Calculated properties

Compound, Functional, Result
"selenium dopant replacing silicon at site 1 of atomic plane 2 (coordinated by 4 Si) at the interface between silicon and amorphous Ti0.33Si0.67, sample 2", "r2SCAN (VASP, relaxed)", segregation energy E_seg from the bulk -1.59 eV; change in n-type Schottky barrier height -0.549 eV; ΔV on dopant incorporation 4.12 Å^3
"P_Si in the film at the a-Ti0.50(Si,Ge)0.50/Si0.5Ge0.5 interface (sample 12, site 6, neighbors: 4 Ti, 1 Ge, 1 Si)", "PET-MAD (a learned potential, unrelaxed)", segregation energy E_seg from the bulk -0.895 eV
"boron dopant replacing silicon at site 1 of atomic plane 5 (coordinated by 4 Si) at the interface between silicon and amorphous Ti0.50Si0.50, sample 3", HSE06 + SOC, segregation energy E_seg from the bulk -0.97 eV; change in n-type Schottky barrier height 1.03 eV
"Ga for Ge in plane 3 (site 3, with 1 Ti, 1 Ge and 2 Si as neighbours) at a contact of amorphous Ti0.62(Si,Ge)0.38 on Si0.5Ge0.5, sample 3", "PET-MAD (a learned potential, unrelaxed)", segregation energy E_seg from the bulk 0.175 eV
"tin dopant replacing silicon at film site 1, next to 6 Ti and 2 Si atoms, in sample 11 of an amorphous Ti0.50Si0.50 contact to silicon", "PET-MAD (a learned potential, unrelaxed)", segregation energy E_seg from the bulk 0.567 eV
"gallium dopant replacing silicon at site 4 of atomic plane 4 (coordinated by 4 Si) at the interface between silicon and amorphous Ti0.33Si0.67, sample 1", "PET-MAD (a learned potential, unrelaxed)", segregation energy E_seg from the bulk -0.0273 eV
"Ge-site Sb impurity in the amorphous overlayer of the Ti0.50(Si,Ge)0.50/Si0.5Ge0.5 contact (wide sample #6, site #20, neighbors Ti ×7, Ge ×1, Si ×1)", "r2SCAN (VASP, relaxed, spin orbit: False)", segregation energy E_seg from the bulk -0.555 eV; change in n-type Schottky barrier height -0.00587 eV; ΔV on dopant incorporation 5.63 Å^3
"indium dopant replacing silicon at site 1 of atomic plane 4 (coordinated by 4 Si) at the interface between silicon and amorphous Ti0.50Si0.50, sample 11", "r2SCAN (VASP, relaxed)", segregation energy E_seg from the bulk -0.77 eV; change in n-type Schottky barrier height 0.400 eV; ΔV on dopant incorporation 7.23 Å^3
"wide model 3 of the a-Ti0.50(Si,Ge)0.50/Si0.5Ge0.5 interface with S_Ge in plane 5 (site 8, first shell of 1 Ge and 3 Si)", "r2SCAN (our DFT code, on VASP's structure)", segregation energy E_seg from the bulk -0.569 eV; change in n-type Schottky barrier height -0.519 eV
"phosphorus dopant replacing silicon at site 1 of atomic plane 3 (coordinated by 4 Si) at the interface between silicon and amorphous Ti0.50Si0.50, sample 3", "r2SCAN (VASP, relaxed)", segregation energy E_seg from the bulk -0.206 eV; change in n-type Schottky barrier height -0.0867 eV; ΔV on dopant incorporation 4.22 Å^3
"interstitial As in the amorphous film of an a-Ti0.50Si0.50/Si contact (site 3, 2 Ti and 6 Si neighbors, sample 6)", "HSE06 (our DFT code, unrelaxed)", segregation energy E_seg from the bulk 3.13 eV; change in n-type Schottky barrier height -0.044 eV
"sulfur dopant replacing silicon at film site 5, next to 6 Ti and 2 Si atoms, in sample 6 of an amorphous Ti0.50Si0.50 contact to silicon", "r2SCAN (VASP, relaxed)", segregation energy E_seg from the bulk -2.45 eV; change in n-type Schottky barrier height -0.00855 eV; ΔV on dopant incorporation 0.648 Å^3
"substitutional arsenic impurity at the a-Ti0.50(Si,Ge)0.50-on-Si0.5Ge0.5 contact (sample 12, atomic plane 3, Si site 2, first shell of 2 Ge and 2 Si)", "PET-MAD (a learned potential, unrelaxed)", segregation energy E_seg from the bulk -0.157 eV
"amorphous Ti0.33(Si,Ge)0.67 contact to Si0.5Ge0.5 with Al replacing Ge at film site 5 (neighbors: 3 Ti + 2 Si, sample 3)", "PET-MAD (a learned potential, unrelaxed)", segregation energy E_seg from the bulk -0.155 eV
"P impurity occupying Si site 3 in atomic plane 1 of an amorphous Ni0.50(Si,Ge)0.50 contact to Si0.5Ge0.5 (sample 3, neighbouring atoms: 3 Ni, 2 Ge and 1 Si)", "HSE06 (VASP, unrelaxed)", segregation energy E_seg from the bulk -0.982 eV; change in n-type Schottky barrier height -0.130 eV
Sb_Si defect coordinated to 1 Ni and 3 Si at site 1 in plane 1 of Si/a-Ni0.50Si0.50 junction sample 4, "r2SCAN (VASP, relaxed)", segregation energy E_seg from the bulk -1.05 eV; change in n-type Schottky barrier height -0.225 eV; ΔV on dopant incorporation 8.12 Å^3
"Se impurity occupying Si site 1 in atomic plane 1 of an amorphous Ti0.50(Si,Ge)0.50 contact to Si0.5Ge0.5 (sample 2, neighbouring atoms: 3 Ti, 2 Ge and 1 Si)", HSE06 + SOC, segregation energy E_seg from the bulk -2.43 eV; change in n-type Schottky barrier height 0.210 eV
"carbon dopant replacing silicon at film site 11, next to 7 Ti and 2 Si atoms, in sample 7 of an amorphous Ti0.50Si0.50 contact to silicon", "HSE06 (our DFT code, unrelaxed)", segregation energy E_seg from the bulk -0.437 eV; change in n-type Schottky barrier height 0.00913 eV
"Ge-site B impurity in the amorphous overlayer of the Ti0.50(Si,Ge)0.50/Si0.5Ge0.5 contact (wide sample #9, site #5, neighbors Ti ×2, Ge ×2, Si ×2)", "r2SCAN (VASP, relaxed)", segregation energy E_seg from the bulk 0.0819 eV; change in n-type Schottky barrier height 0.0118 eV; ΔV on dopant incorporation -11.9 Å^3
"In for Ge in plane 1 (site 2, with 2 Ge and 2 Si as neighbours) at a contact of amorphous Ti0.50(Si,Ge)0.50 on Si0.5Ge0.5, sample 7", "PET-MAD (a learned potential, unrelaxed)", segregation energy E_seg from the bulk -0.172 eV
Sb_Si defect coordinated to 4 Ti and 2 Si at site 3 in plane 1 of Si/a-Ti0.50Si0.50 junction sample 7, "PET-MAD (a learned potential, unrelaxed)", segregation energy E_seg from the bulk -0.722 eV